| Crystal | System | Method | Remark | F 1s BE shift (reference: F attached to B in BF₃ vapor) [eV] |
|---|---|---|---|---|
| OH/NH-terminated β-Si₃N₄(0001) with 6.0 OH nm⁻² and 6.0 NH nm⁻² | F atom (bonded to B) of intact adsorbed BF3, coverage 0.67 per nm² | PBEsol ΔSCF on r2SCAN+rVV10 geometries | not checked against measurements; the surface is metastable, as it has a lower form; a bond of the surface opens | -4.00 |